r2SCAN predicts that Mg9In2Ga in P4/mmm has a cell volume per atom of 21.5 Å³/atom.
r²SCAN shifted to the HSE06 gap gives tetragonal TlGdCu2F8 in I422, no. 97 a static index of refraction (electronic only) of 1.62, an electronic dielectric constant of 2.64, a n(589 nm) of 1.64, an optical birefringence (λ → ∞) of 0.017, a double refraction for 589 nm light of 0.020 and a V-number of 42.
r2SCAN predicts that Zr3Cu9Al2 in Immm has an energy width ΔE of the hyperbolic window of 0.00 eV and an absorptive part ε_2 of the interband dielectric function averaged from 800 to 2500 nm of 46.
r²SCAN+rVV10 shifted to the HSE06 gap gives orthorhombic Ba(H2S)(SH)2 in Pmc21, no. 26 a refractive index along the a axis at 589 nm of 1.96, an index of refraction along b at a wavelength of 589 nm of 1.99 and a n_c(589 nm) of 1.87.
r²SCAN+U gives trigonal CaFeTeO6 in P312, no. 149 a net magnetization of 0.44 Bohr magnetons per atom.
r2SCAN gives tetragonal SrAl2Ge2 in I4/mmm, no. 139 a N(E_F) of 0.12 per eV per atom.
r2SCAN predicts that orthorhombic Ca2AgGa3 in Fmmm, no. 69 has a cell volume per atom of 21.9 Å³/atom.
r²SCAN+rVV10 predicts that Y6CuTe5 in C2/m has an Y 4d partial density of states at the Fermi level per eV per Y atom of 0.45, a Cu 3d partial density of states at the Fermi level per eV per Cu atom of 0.11, a Te 5s partial density of states at the Fermi level per eV per Te atom of 0.003 and a Te 5p partial density of states at the Fermi level per eV per Te atom of 0.051.
r2SCAN gives orthorhombic CaCoRu2B2 in Cmmm, no. 65 a shear modulus of 93.2 GPa, a tensile modulus of 238 GPa, a transverse contraction ratio of 0.28, a D_calc of 7.10 g/cm3, a bulk modulus (K) of 177 GPa and a universal anisotropy factor A_U of 0.43.
r²SCAN+rVV10 predicts that rhombohedral Tl2PbTe2 in R-3m, no. 166 has a ⟨V_Bader⟩(Tl) of 31.1 Å3, a ⟨V_Bader⟩(Pb) of 27.8 Å3 and a ⟨V_Bader⟩(Te) of 40.9 Å3.
r2SCAN gives tetragonal Hf2Ni2Sn in P4/mbm, no. 127 an interband imaginary permittivity ε″ at 3 eV of 18 and an interband imaginary permittivity ε″ at 5 eV of 10.
r²SCAN+rVV10 shifted to the HSE06 gap gives monoclinic K2Cd3Br8 in C2/m, no. 12 a refractive index at 589 nm for light polarized almost perpendicular to the bc plane of 1.85, a refractive index (589 nm, 3° from c) of 1.86 and an index of refraction along b at a wavelength of 589 nm of 1.86.
r2SCAN gives double perovskite LiPr2OsO6 a Pr 5d orbital occupancy per atom of 1.2, a DOS-weighted average of E − E_VBM over occupied Pr 5d states of -4.06 eV, an Os 5d orbital occupancy per atom of 5.3, a DOS-weighted average of E − E_VBM over occupied Os 5d states of -4.50 eV, an O 2p orbital occupancy per atom of 4.9 and a DOS-weighted average of E − E_VBM over occupied O 2p states of -3.54 eV.
r2SCAN predicts that tetragonal Ba2Zn4InSn3 in P-4m2, no. 115 has a calculated E_g (with SOC) of 0.00 eV.
r2SCAN gives monoclinic Re4Si7 in Cm, no. 8 a single-crystal elastic constant C44 of 195 GPa, a single-crystal elastic constant C55 of 187 GPa, a single-crystal elastic constant C66 of 180 GPa, a single-crystal elastic constant C15 of 26.6 GPa, a single-crystal elastic constant C25 of 4.6 GPa and a single-crystal elastic constant C35 of 34.7 GPa.
r²SCAN+rVV10 predicts that C14H16MgN2O12 in P-1 has an effective mass of electrons (6° from the normal to the a–c plane) of 14 mₑ.
r2SCAN predicts that tetragonal Pd6CuBi in P4/mmm, no. 123 has a real part of the dielectric function at 633 nm of -8.2 and an imaginary part of the dielectric constant at a wavelength of 633 nm of 28.
r2SCAN gives tetragonal AcC2 in I4/mmm, no. 139 a Drude plasma frequency of 5.58 eV, a r.m.s. Fermi speed of 8.41 ×10⁵ m/s, a bulk resistivity × electron mean free path of 14.1 ×10⁻¹⁶ Ω m², a lowest free-carrier plasma energy of 5.20 eV, a maximum plasma frequency of 6.26 eV and a ρλ along the most favorable axis of 11.3 ×10⁻¹⁶ Ω m².
r2SCAN predicts that trigonal Eu2H3I in P-3m1, no. 164 has a ⟨V_Bader⟩(Eu) of 20.0 Å3, a ⟨V_Bader⟩(H) of 10.0 Å3 and a ⟨V_Bader⟩(I) of 41.1 Å3.
r2SCAN gives tetragonal Zr4NiGe in P4/mcc, no. 124 a principal EFG component V_zz at the Zr site of 5.75 ×10²¹ V/m², an EFG asymmetry parameter η at the Zr site of 0.33, a magnitude of C_Q(Zr) of 24.5 MHz, a highest Zr NQR frequency of 7.19 MHz, a principal EFG component V_zz at the Ni site of 2.27 ×10²¹ V/m² and an EFG asymmetry parameter η at the Ni site of 0.00.
r²SCAN+U+rVV10 gives CsCeCo2Br8 in R-3 a formation energy relative to the convex hull of 64 meV/atom and a D_calc of 4.33 g/cm3.
r2SCAN predicts that hexagonal Ti2PdC in P63/mmc, no. 194 has a Ti 3d partial density of states at the Fermi level per eV per Ti atom of 1.16, a Pd 4d partial density of states at the Fermi level per eV per Pd atom of 0.27 and a C 2p partial density of states at the Fermi level per eV per C atom of 0.11.
r²SCAN+rVV10 predicts that CuTeSCl in P21/c has a mean Bader charge on copper atoms of 0.53 e, a mean Bader charge on tellurium atoms of 0.67 e, a mean Bader charge on sulfur atoms of -0.56 e and a mean Bader charge on chlorine atoms of -0.64 e.
r²SCAN+rVV10 gives triclinic C16H8Br2F4N2 in P-1, no. 2 an energy separation ΔE to the next valence band of 0.03 eV.